DFT results

We ran N12 on a neutral Sr-on-Ti antisite in Sr3TaTi2O9 [P-3m1] (45-atom cell) and found that its density of states within about 0.4 eV of the Fermi energy is 0.155 states/eV per atom.
We ran r2SCAN meta-GGA on a neutral La interstitial in La4RhO7 [C2/m] (36-atom cell) and found that its density of states within about 0.4 eV of the Fermi energy is 0.001 states/eV per atom.
We ran r2SCAN meta-GGA on the neutral Zn vacancy (V_{Zn}) (site 1 of 2) in SrAg6Zn6 [C2/m, no. 12] (26-atom cell) and found that its density of states within about 0.4 eV of the Fermi energy is 0.323 states/eV per atom.
We ran HISS on Au substituting for Cu (next to 4 Ag and 8 Al) in AgCu3Al12 [Fmmm] (1 in 6) and found that its density of states within about 0.4 eV of the Fermi energy is 0.240 states/eV per atom.
We ran GGA-PBEsol on a neutral native Ba interstitial (Ba_{i}) in Ba8Bi5Se [I-4, no. 82] (28-atom cell) and found that its density of states within about 0.4 eV of the Fermi energy is 0.080 states/eV per atom.
We ran r2SCAN meta-GGA on Mn2VCr3W2O16 [Imm2, no. 44] (remark: not the ground state; doubtful: the average over energy may be far from the value at the Fermi level itself, and can even change the other way) and found that its density of states within about 0.4 eV of the Fermi energy is 0.218 states/eV per atom.
We ran SCAN+rVV10 on the neutral Nb vacancy (Vac_{Nb}) (site 2 of 4) in Nb4VC2N3 [Amm2, no. 38] (50-atom cell) and found that its density of states within about 0.4 eV of the Fermi energy is 0.502 states/eV per atom.
We ran optB88-vdW on Pt substituting for Ni (Pt_{Ni}) in HfNbNiGe2 [C2/m, no. 12] (1 in 6) and found that its density of states within about 0.4 eV of the Fermi energy is 0.503 states/eV per atom.
When RhHg2 [P4/mmm, no. 123] is calculated with WC, the density of states within about 0.4 eV of the Fermi energy is 0.403 states/eV per atom.
When W7Co6 [R-3m, no. 166] is calculated with GGA-PBEsol, the density of states within about 0.4 eV of the Fermi energy is 0.892 states/eV per atom.
We ran r2SCAN meta-GGA on Pt7Pd [Fm-3m] and found that its density of states within about 0.4 eV of the Fermi energy is 1.502 states/eV per atom.
When Lu substituting for Ti (Lu_{Ti}) in 1T-TiSe2 (11.1% Lu) is calculated with r²SCAN+D3(BJ), the density of states within about 0.4 eV of the Fermi energy is 0.195 states/eV per atom.
When La16Sb4Se11S [Fmm2, no. 42] is calculated with HSE12s, the density of states within about 0.4 eV of the Fermi energy is 0.460 states/eV per atom.
When C40 VSi2 [P6422] is calculated with r²SCAN+rVV10, the density of states within about 0.4 eV of the Fermi energy is 0.442 states/eV per atom.
We ran HSE06 hybrid DFT on a neutral Ir vacancy in Y2Ir3Ga [P63/mmc] (36-atom cell) and found that its density of states within about 0.4 eV of the Fermi energy is 0.435 states/eV per atom.
We ran r2SCAN meta-GGA on Ta3SiGe4 [P-43m] and found that its density of states within about 0.4 eV of the Fermi energy is 0.714 states/eV per atom.
When Sc substituting for Ta (Sc_{Ta}) in TiTaV2Ge2 [P4mm, no. 99] (1 in 4) is calculated with r2SCAN meta-GGA, the density of states within about 0.4 eV of the Fermi energy is 0.477 states/eV per atom.
When Sr substituting for Ca (Sr_{Ca}) in CaPdCuZn [R3m, no. 160] (1 in 8) is calculated with HSEsol, the density of states within about 0.4 eV of the Fermi energy is 0.339 states/eV per atom.
We ran GGA-PBEsol on HfIn15Bi16 [I-4m2, no. 119] and found that its density of states within about 0.4 eV of the Fermi energy is 0.396 states/eV per atom.
We ran r2SCAN meta-GGA on a neutral Sc vacancy in Sc2HfGa5 [I4mm] (64-atom cell) and found that its density of states within about 0.4 eV of the Fermi energy is 0.433 states/eV per atom.
When CuMn5S8 [I-4m2, no. 119] is calculated with r²SCAN-L, the density of states within about 0.4 eV of the Fermi energy is 0.591 states/eV per atom, the DOS spin polarization near EF is -43.64 % and the highest spin magnetic moment among all atomic sites is 3.720 μB.
When a neutral Al-on-Ti antisite (Al_{Ti}) (next to 3 Al, 3 Cu and 6 Ti) in Ti2CuAl3 [P3m1, no. 156] (24-atom cell) is calculated with OFR2, the density of states within about 0.4 eV of the Fermi energy is 0.689 states/eV per atom.
When Ti6RuAlC4 [P-6m2] is calculated with SOGGA11, the density of states within about 0.4 eV of the Fermi energy is 0.399 states/eV per atom.
We ran GGA-PBEsol on Zr4AuGa [P4/mcc, no. 124] and found that its density of states within about 0.4 eV of the Fermi energy is 1.177 states/eV per atom, its Voigt–Reuss–Hill shear modulus is 38.29 GPa, its isotropic Young's modulus in the Voigt–Reuss–Hill (VRH) scheme is 104.2 GPa, its elastic modulus C11 is 167.3 GPa, its elastic modulus C12 is 113.3 GPa and its elastic modulus C13 is 94.65 GPa.
We ran r²SCAN+SOC on Cd substituting for Ag (Cd_{Ag}) in Ba4Ag2Ga [R-3m, no. 166] (1 in 8) and found that its density of states within about 0.4 eV of the Fermi energy is 0.748 states/eV per atom.
We ran HSEsol on a neutral native Zn interstitial (Zn_{i}) in Ti3Ir2Zn3 [P-62m, no. 189] (24-atom cell) and found that its density of states within about 0.4 eV of the Fermi energy is 0.420 states/eV per atom.
When a neutral Nb vacancy in LaNbSi3 [P63/mmc] (30-atom cell) is calculated with SCAN+rVV10, the density of states within about 0.4 eV of the Fermi energy is 0.393 states/eV per atom.
We ran HSE06 hybrid DFT on PtNiGa [P-1, no. 2] and found that its density of states within about 0.4 eV of the Fermi energy is 0.332 states/eV per atom.
We ran r²SCAN+rVV10 on the neutral Rh vacancy (V_{Rh}) in Sr2Rh2GeSi [P4mm, no. 99] (24-atom cell) and found that its density of states within about 0.4 eV of the Fermi energy is 0.556 states/eV per atom.
We ran GGA-PBEsol on the neutral Ga vacancy (V_{Ga}) (9-fold site) in BaMg6Ga4 [P-6m2, no. 187] (33-atom cell) and found that its density of states within about 0.4 eV of the Fermi energy is 0.370 states/eV per atom.
We ran GGA-PBEsol on the neutral Ir vacancy (V_{Ir}) (8-fold site) in La3Ir3Ga2 [P21/m, no. 11] (32-atom cell) and found that its density of states within about 0.4 eV of the Fermi energy is 0.697 states/eV per atom.
We ran r²SCAN-L on the neutral As vacancy (V_{As}) in Ta4InC2As [P-6m2, no. 187] (32-atom cell) and found that its density of states within about 0.4 eV of the Fermi energy is 0.406 states/eV per atom.